Simulation summary

Hf2AlN (R-3m), (11-20) surface, 6.3 Å film by SOGGA -> electron work function 3.26 eV
BaAu2GaGe (P4/nmm, tetragonal), (100) slab, 6.9 Å thick by HSE12s+SOC -> electron work function 3.47 eV
IrCo6Ni5 (Immm, orthorhombic), (001) slab, 15.7 Å thick by DFT-LDA -> electron work function 4.56 eV
Y2PdGe (P21/m, monoclinic), (001) slab, 14.5 Å thick by optB88-vdW -> electron work function 2.78 eV
PrSF (P4/nmm, tetragonal), (100) slab, 3.9 Å thick by GAM -> electron work function 5.46 eV
FePSe (P21/c, monoclinic), (001) slab, 7.9 Å thick by DFT (PBEsol) -> electron work function 4.95 eV
NbPd2Al3 (P4/mmm, tetragonal), (101) slab, 11.3 Å thick by DFT (PBEsol) -> electron work function 4.51 eV
Zr2Ni4InGa (P-3m1, trigonal), (10-10) slab, 3.6 Å thick by r2SCAN meta-GGA -> electron work function 3.69 eV
Sc4Pd2CuIn (R-3m, rhombohedral), (10-10) slab, 4.1 Å thick by r2SCAN meta-GGA -> electron work function 3.30 eV
Ba2PtAuAl4 (Amm2, orthorhombic), (010) slab, 6.4 Å thick by DFT (PBEsol) -> electron work function 2.64 eV
CoAgCu2 (R3m, rhombohedral), (11-20) slab, 7.8 Å thick by r2SCAN meta-GGA -> electron work function 4.22 eV
VPdS2 (P-6m2, hexagonal), (11-20) slab, 6.1 Å thick by r2SCAN+SOC -> electron work function 4.77 eV